First-principles data

compound & theory & dTS(Mo-C), breaking bond [angstrom] & abs(ν_imag) at the TS, rigid slab [cm^-1] & net Bader charge of the adsorbate at the transition state [e] & ZPVE correction to the forward barrier height [eV] \\
\hline
MoH(CO)(ads) → MoH(ads) + CO(ads) on Mo(110) & rev-vdW-DF2 & 3.32 & 29 & -0.93 & -0.01 \\